DFT results

Formula	Case	Method	Remark	Result
wurtzite GaN	vacancy-Mn pair (Vac$_\text{Ga}$–Mn$_\text{Ga}$), overall spin moment 4 μB when the defect charge is +1, 5 μB when it is 0	r2SCAN meta-GGA	the spin is unsure; a lower electronic state was found; from an extrapolated curve; such barriers missed their lab check, and real ones can be far lower	ΔE$_{b}$ for electron capture, q = +1 (classical, from potential energy curves along the configuration coordinate) 0.19 eV
bare Mo(110) surface	reaction [CH2O]* + Mo(NtBu)2(NMe2)2 → NMe2* + [CH2O]Mo(NtBu)2(NMe2)* (Mo(NtBu)2(NMe2)2 = bis(tert-butylimido)bis(dimethylamido)molybdenum) at a full inhibitor layer of trimethoxy(propyl)silane (bound by Si(nPr)(OMe)3 → SiC5H13O2* + CH2O* + ½ H2; 2.0 per nm²), less one molecule per cell,, 1.54 nm² periodic slab, gas held at 10 Pa	transition-state theory on r2SCAN+rVV10	not checked against measurements; the product can fall back, so it assumes a further step that takes 1 s; with estimated vibrations	log10(r$_{net}$ / s⁻¹) per site at 150 °C, competing reactions neglected -4.1; log10(r$_{net}$ / s⁻¹) per site at 250 °C, competing reactions neglected -7.1; log10(r$_{net}$ / s⁻¹) per site at 350 °C, competing reactions neglected -9.0
the reaction Ti(CH2)Cl3* → TiCl3* + CH2* on N/Ti-terminated TiN(100)	-	harmonic transition-state theory on RPBE//rev-vdW-DF2	an earlier saddle may be higher	200 °C forward rate constant, log10(k/s⁻¹) -9.6; 300 °C forward rate constant, log10(k/s⁻¹) -5.7; 400 °C forward rate constant, log10(k/s⁻¹) -2.9; log10 of the reverse rate constant in s⁻¹ at 300 °C, per site at unit coverages 7.2
an isolated pair of neutral O and Ne atoms	lowest electronic state found, positive if the Ne end is positive	scalar-relativistic r2SCAN	-	μ at 1.3 Å separation 2.52 D; μ at 1.4 Å separation 2.17 D; μ at 1.5 Å separation 1.24 D; μ at 1.6 Å separation 0.97 D; μ at 1.8 Å separation 0.57 D; μ at 2 Å separation 0.32 D
Si(100)-(2×1), with one NH2 and one H on each dimer, and every NH2 on the same side of the row	band of the wag of NH2 bonded to Hf and Si (one mode per cell) at the reacting site after the step N-H* + HfCl4 → N-HfCl3* + HCl, 1.2 nm² cell	DFT (PBEsol)	not checked against measurements; the product may have lower forms	infrared band strength per cell for out-of-plane polarisation 19 km/mol
the gas-phase ion-pair formation e⁻ + InF(OH)2 → In(OH)2⁺ + F⁻ + e⁻	-	CCSD(T)//ωB97X-D3(BJ)	not checked against measurements	thermochemical reaction threshold ΔE(0 K) 9.02 eV
aqueous [SnF(OH)(H2O)2]	seesaw, singlet	B3LYP-D4/C-PCM with no outer waters	-	bond length d(Sn-F) 2.065 angstrom; length of the Sn–O(H) bond 2.088 angstrom; d(Sn–OH2) 2.582 angstrom
amorphous InGaZnO$_{4}$ cooled from the melt at 270 K/ps	O atom (bonded to 1 Ga and 2 Zn; 2.83 Å from the defect) at interstitial H (charge -1; as H on metal; nearest metals In at 1.7 Å, Zn at 3.0 Å, Ga at 3.2 Å, Zn at 3.4 Å and Zn at 3.5 Å)	r2SCAN meta-GGA	such values missed their lab check; a learned potential made the glass; usually not the lowest form at this charge	oxygen-17 quadrupolar coupling C_Q 4.75 MHz; quadrupolar asymmetry parameter η$_{Q}$ 0.28